DFT results

Formula, Functional, Lithium storage capacity with a lower cutoff voltage of 1.5 V [mAh/g], "ΔV/V (Li half-cell, discharged to 1.5 V) [%]"
CdI2-type cobalt dioxide, r²SCAN, 1179, 91